Formula, System, Method, Remark, Stable charge with the Fermi level at the VBM of Al0.25Ga0.75N [e], Stable charge with the Fermi level at the CBM of Al0.25Ga0.75N [e]
N vacancy near the interface of Si3N4 on polar Al0.25Ga0.75N surfaces, "4.0 Å into the amorphous Si3N4 from interface 2, the N face, (000-1), of Al0.25Ga0.75N against Si3N4, at a site bonded to 3 Si", DFT-r2SCAN, one site in one model; shallow levels aren't counted; the defect moves or rebonds away from this site, 3, -1
near-interfacial nitrogen vacancy in the Al2O3/Al0.25Ga0.75N(0001) system, "1.5 Å into the Al0.25Ga0.75N from interface 1, the Ga face, (0001), of Al0.25Ga0.75N against Al2O3, at a site bonded to 1 Al + 3 Ga", DFT-HSE06, one site in one model; shallow levels aren't counted; the defect moves or rebonds away from this site, 3, 1